{"formula": "platinum dialuminide", "sg": "No. 225", "case": "point defect Pd_Pt, element-rich limits at μ_i = μ_i(pure element) or where a vacancy formation energy reaches zero, other compounds neglected", "xc": "RPBE on r²SCAN geometries", "remark": "not checked against measurements", "solution energy of Pd under Pt-rich conditions, relative to bulk Pd [eV]": 0.86, "solution energy of Pd under Al-rich conditions, relative to bulk Pd [eV]": -1.78}
{"formula": "AbC BaC-stacked SnSSe on ZrS₂, with SnSSe ordered S-Sn-Se from the bottom", "case": "stacking sequence read from the bottom up, capital letters denote anions, lattice-matched by strain", "xc": "rev-vdW-DF2", "remark": "not checked against measurements; sensitive to the choice of valence shells", "total energy minus that of the AbC AcB-stacked structure [meV per unit cell]": 10.79, "interlayer gap Δz between the interfacial atomic planes [Å]": 2.994}
{"formula": "monoclinic HfO₂(1̄11) ALD starting surface with 2.3 terminal hydroxyls and 2.3 bridging hydroxyls (OH) per nm²", "case": "reaction O-H* + O-Sn(NMe2)3* → (O)2Sn(NMe2)2* + HNMe2 (later ligand exchange; following O-H* + Sn(NMe2)4 → O-Sn(NMe2)3* + HNMe2; the grafted Sn is bonded to two O of the surface), in-plane supercell area 1.31 nm²", "xc": "RPBE//r²SCAN+rVV10", "remark": "not checked against measurements", "reaction energy including product desorption, at the best site found [eV]": 0.17, "reaction energy with products still adsorbed [eV]": 0.40}
{"formula": "aqueous-phase reaction of F⁻ with SiH(SiH₃)₂-SiH₃ (Si cluster model) that breaks the Si-Si bond", "case": "microsolvated by 3 extra waters, 1 mol/L etchant, associative route", "xc": "LC-ωPBE-D3(BJ)/SMD//B3LYP-D4", "remark": "this method missed its lab check", "Gibbs free energy of association of the separated reactants into the reactant complex at 25 °C [kJ/mol]": 34.4, "Gibbs free energy at 25 °C of adduct intermediate Int1 referenced to the infinitely separated reactants [kJ/mol]": 70.4, "relative free energy of the bond-cleaved second intermediate bearing a new group on its center (25 °C, sum of isolated reactants set to zero) [kJ/mol]": 131.0, "G_rel of TS3 (Si–O formation + H transfer, 25 °C, zero at isolated reactants) [kJ/mol]": 131.1, "free energy of the product complex with respect to the isolated reactants at 25 °C [kJ/mol]": 2.5}
{"formula": "an interstitial O2 molecule in amorphous InGaZnO4 of low density (5.53 g/cm³)", "case": "mean over sites beside voids", "xc": "HISS", "remark": "a learned potential made the glass; not checked against measurements; it may sooner change its charge at most sites; a lower hop is often missed; one hop doesn't show how mobile it is", "minimum energy barrier for one O₂ hop to another site at charge 0 [eV]": 1.66}
{"formula": "the reaction CH2CH* → C2H2* + H* on Al/Ru-terminated RuAl(110)", "xc": "r²SCAN+rVV10//rev-vdW-DF2", "remark": "the same calculation in rev-vdW-DF2 missed its lab check; the saddle is mainly another motion than the bond's breaking; the slab's lower magnetic state isn't used", "activation energy (E_a) relative to the adsorbed reactant state [eV]": 0.32}
{"formula": "thermally driven atomic layer deposition of TiSi₂ on TiSi₂(111) (C54 phase, Si termination) with the [Ti(N(CH₃)₂)4] half-cycle followed by the SiH₃Cl half-cycle", "case": "doses: 10 Pa for 2 s then 100 Pa for 10 s, with 5 s purges", "xc": "a mean-field microkinetic model on r²SCAN+rVV10//rev-vdW-DF2 (worse than guessing on published processes)", "remark": "this model missed its lab check; growth from the precursor alone may be false; the model has no sink for the precursor's carbon, so any that stays limits growth; saturation is unsure, as dense layers rebuild the surface; no growth of TiSi2, with solid SiC favoured; that may be false, as this functional puts deposition too far uphill; the precursor alone deposits more if its residues can form a compound", "net Si gain per ALD cycle at a substrate temperature of 300 °C [atoms/nm²]": 0.00, "net Si gain per ALD cycle at a substrate temperature of 400 °C [atoms/nm²]": 0.00, "net Ti gain per ALD cycle at a substrate temperature of 400 °C [atoms/nm²]": 0.00}
{"formula": "amorphous SiO2 with 4.1 OH per nm²", "case": "C atom (in C16H41HfN4; bonded to 2 H, N and C; C-N 1.49 Å, C-C 1.51 Å; one of 3 alike) of reacted Hf(NEt2)4 (turned into C16H41HfN4 (with H from the slab, on O)), coverage 0.34 per nm²", "xc": "PBEsol ΔSCF on r²SCAN+rVV10 geometries", "remark": "not checked against measurements; one small patch, and a learned potential made the glass; the surface is metastable, as it has a lower form; other products may be lower", "core-level C 1s binding-energy shift (relative to C bonded to 2 H, N and C in gaseous Hf(NEt2)4, a mean over 8 such atoms) [eV]": 0.79}